[DFT (r2SCAN)] AlLaSi2 [P-3m1]: elastic constant C11 = 129 GPa, elastic constant C12 = 62.5 GPa, elastic constant C13 = 47.8 GPa, elastic constant C33 = 134 GPa, elastic constant C44 = 53.8 GPa, elastic constant C14 = 13.4 GPa